Calculated properties

DFT-PBEsol gives the band of the symmetric C-H stretch of CH3 bonded to C (3 modes per cell) at the reacting site after the step Si-H* + Hf(NEtMe)4 → Si-Hf(NEtMe)3* + HNEtMe on H-passivated Si(100)-2×1 surface made up of H–Si–Si–H dimers (1.2 nm² cell) (remark: not checked against measurements; the product may have lower forms) an I_IR per cell (E ⊥ surface) of 20 km/mol.
DFT-PBEsol gives the band of the Si-O stretch of OH bonded to Si (mixed with the bend of OH bonded to Si; the higher in wavenumber of 2 such; one mode per cell) at the reacting site before the step O-H* + O-SiH3* → (O)2SiH2* + H2 (earlier: SiH3(NiPr2) binds at O-H and loses NiPr2 as HNiPr2) on amorphous SiO2 surface carrying 4.1 × 10¹⁴ OH/cm² (1.5 nm² cell) (remark: not checked against measurements; one small patch, and a learned potential made the glass) an I_IR per cell (E ⊥ surface) of 130 km/mol.